Computed values

Calculations on a surface Zr atom (bonded to 6 O, and to F of the adsorbate; 1.5 Å below the adsorbate-free surface's top heavy atom) beside reacted XeF2 (split into Xe (with no bond to the surface) and 2 × F (on Zr)) on hydroxylated monoclinic ZrO2(-111), with 4.5 bridging OH per nm² (coverage 0.75 per nm²) with PBEsol ΔSCF on r2SCAN+rVV10 geometries (remark: its lab check passed, but had no case like this; other products may be lower; less sure for a transition metal in a compound) yield an EB(Zr 3d5/2) − EB(substrate Zr 3d5/2) of -0.12 eV.